Calculated properties

* Ca2Bi4Sb (space group I4/mmm): r²SCAN+rVV10 average volume of calcium atoms by Bader partitioning 15.6 Å^3, average volume of bismuth atoms by Bader partitioning 39.6 Å^3, average volume of antimony atoms by Bader partitioning 32.7 Å^3
* LaCuGaAl (space group R3m): DFT-r2SCAN average volume of lanthanum atoms by Bader partitioning 25.1 Å^3, average volume of copper atoms by Bader partitioning 21.1 Å^3, average volume of gallium atoms by Bader partitioning 22.1 Å^3, average volume of aluminum atoms by Bader partitioning 16.3 Å^3